* Co1 Ti1(110) slab (Pm-3m), 8.3 Å slab: PBEsol (remark: doubtful) E_surf 2.0 J/m²
* As2 Ca1 Co2, slab model of the (101) surface, about 11 Å thick, orientation given in the ordered crystal's axes, with phosphorus in place of the outermost arsenic: PBEsol net magnetic moment μ 0.0 μB/atom
* S3 Te1 W2 (Pmn2_1), Br substituting for Te, sublattice concentration 1/4: optB88-vdW (remark: doubtful: it includes the strain energy of another functional's geometry) substitution energy E_sub 0.3 eV
* Sn2SSe (R-3m), (11-20) surface, 4.1 Å film: PBEsol nearest-neighbor distance averaged over all atoms 2.652 Å, separation of the film's two opposite outermost atomic planes 2.082 Å, shortest nearest-neighbor distance 2.619 Å
* Au1 Li1 Sn2(10-10) slab (P-3m1), 7.4 Å slab: LDA nearest-neighbor distance averaged over all atoms 2.667 Å, separation of the film's two opposite outermost atomic planes 5.923 Å, shortest nearest-neighbor distance 2.643 Å
* Hg1 Na4 P2 (R-3m): HSE06@PBE computed largest spacing between adjacent energy levels near the Fermi level 1.594 eV, computed energy gap between occupied and unoccupied states 1.594 eV
* C2 Si1 Ti1(11-20) slab (P3m1), 9.7 Å slab: r2SCAN conduction band minimum below the vacuum level 3.2 eV
* BaSrZr2O6 (I-42m), (100) surface, 11.8 Å film: PBE conduction band minimum below the vacuum level 2.2 eV
* PtCu5 (C2/m), (100) surface, 15.7 Å film: PBEsol density of states within about 0.2 eV of the Fermi energy 0.357 states/eV per atom
* CaSiGe (P3m1): r2SCAN computed Eg 0.0 eV
* Mg1 Te2 Zn1(11-20) slab (R3m), 4.4 Å slab: PW91 computed direct gap Eg,dir 2.623 eV
* Ni3Pt5GeSi3 (Pm): PBE average distance d_avg from Ni to the 13 nearest atoms 2.821 Å, average distance d_avg from Pt to the 13 nearest atoms 2.843 Å
* Zn4S3Se (Cm), (010) surface, 5.9 Å film: PBE nearest-neighbor distance averaged over all atoms 2.316 Å, separation of the film's two opposite outermost atomic planes 4.358 Å, shortest nearest-neighbor distance 2.272 Å
* Hf1 Se4 Ti1(110) slab (I4_1/amd), 12.5 Å slab: LDA conduction band minimum below the vacuum level 5.3 eV
* Mg1 O2 Zn1(100) slab (Pmmn), 7.6 Å slab: revTPSS ionization potential 4.8 eV
* Co1 Ni1 Pt1(010) slab (Imm2), 3.6 Å slab: PBE nearest-neighbor distance averaged over all atoms 2.457 Å, separation of the film's two opposite outermost atomic planes 1.791 Å, shortest nearest-neighbor distance 2.419 Å